First-principles data

| formula | case | method | remark | grafting energy per molecule from the vapour onto the ungrafted surface (favourable when negative) [eV] | area-normalised energy of reaction between the uncoated substrate and the vapour (negative when exothermic) [eV/nm²] | work function of the bare surface [eV] |
|---|---|---|---|---|---|---|
| (111) face of bare copper | ordered monolayer of the alkyne C8H6 (R-C≡CH → RCC* + ½ H2, R = phenyl), 4.55 molecules per nm², 2 per cell | rev-vdW-DF2 | not checked against measurements | -1.05 | -4.8 | 5.07 |